Computed values

According to PBEsol, the (110) facet of rock-salt BaS [Fm-3m] (d_slab = 6.7 Å) has a mean distance to the nearest neighbour of 3.097 Å, a distance between the film's outermost nuclei of 4.301 Å and a shortest distance between two atoms of 3.087 Å.
At the PET-OMat-S (machine-learned potential) level, CoNi2 [C2/m] shows a bulk modulus of 189 GPa.
At the RPBE level, the (001) surface of HfZrO4 [P21/m] (14.3 Å film) (remark: doubtful: the cells may differ in a second way, such as a distortion that only some of them made, so their differences needn't come from the stated change) shows a computed smallest direct gap of 3.825 eV.
At the revPBE level, the (0001) facet of double hexagonal close-packed La (d_slab = 21.2 Å) shows a work function of 3.1 eV. As measured, La (P63/mmc) has a work function of 3.4 eV.
According to PBEsol, the (100) facet of Ge4Si [C2/m] (H-capped slab of thickness 11.5 Å) has an ionization energy of 4.6 eV.
According to PBEsol, a neutral carbon interstitial in cubic NSc (in the scandium-rich limit, using a cell of 54 atoms) (remark: doubtful: it includes the strain energy of another functional's geometry) has a defect formation energy of 4.3 eV.
According to HSE06, the (0001) facet of quartz (O2Si) [P3_221] (d_slab = 7.3 Å) has an ionization energy of 9.7 eV. In experiments on O2Si (amorphous), the ionisation energy is 9.4 eV.
At the r2SCAN level, a cadmium substitutional on gallium in GaInO6Sc2 [R3] (1 of 4 replaced) shows a net spin moment of the cell of 1 μB and a largest spin moment on one atom of 0.120 μB.
At the PBE level, the (001) facet of theta-Al2O3 [C2/m] (d_slab = 16.5 Å) shows a computed band gap of 2.8 eV. When bulk Al2O3 (θ, C2/m) is measured, the band gap is 7.4 eV.
At the PBE level, a phosphorus substitutional on oxygen in Mg3O2Se [P-3m1] (1 of 8 replaced) shows a computed gap between filled and empty levels of 0.000 eV.
At the LAK level, half-Heusler CuMgSb shows a density of states within about 0.4 eV of the Fermi level of 0.113 states/eV per atom.
According to vdW-DF-cx, a sheet of SnSi3H (with Cl for the outermost H) has an electron affinity of 5.2 eV.
According to PBEsol0, Cd4SSe3 [Cm] has a computed widest gap near the Fermi level of 2.208 eV and a computed gap between filled and empty levels of 2.208 eV.
According to EAM (force field), Co2FeNi [I-4m2] has a shear modulus (Hill average) of 56.79 GPa, a Young's modulus (Hill average) of 152.4 GPa, an elastic constant C11 of 193.4 GPa, an elastic constant C12 of 142.3 GPa, an elastic constant C13 of 148.0 GPa and an elastic constant C33 of 186.4 GPa.
According to MACE-MPA-0 (machine-learned potential), a neutral carbon vacancy (next to 2 Nb and 3 Ta) in C2NbTa [P-6m2] (vs. pure elements, 32 atoms/cell) has a defect formation energy of 2.0 eV.
According to PBE+D3(BJ), a cadmium substitutional on silver in Heusler Ag2LiSn (25% Cd-doped) has a density of states within about 0.4 eV of the Fermi level of 0.220 states/eV per atom.